{"compound": "TiRhCuGa", "space_group": "F-43m, cubic", "system": "+1.2% (111) biaxial strain", "method": "HSE", "minimum optical phonon frequency ω_min at the Γ point (imaginary modes negative) [1/cm]": 91.47}
{"compound": "tetragonal germanium(IV) oxide", "system": "+1.5% shear, axes [001] and [110]", "method": "HSE", "minimum optical phonon frequency ω_min at the Γ point (imaginary modes negative) [1/cm]": 173.3}
{"compound": "Li2AgSn", "space_group": "F-43m", "method": "HISS", "minimum optical phonon frequency ω_min at the Γ point (imaginary modes negative) [1/cm]": 122.0}
{"compound": "D03-ordered triiron aluminide", "system": "+1% (001) biaxial strain", "method": "SevenNet-0 (machine-learned potential)", "minimum optical phonon frequency ω_min at the Γ point (imaginary modes negative) [1/cm]": 146.9}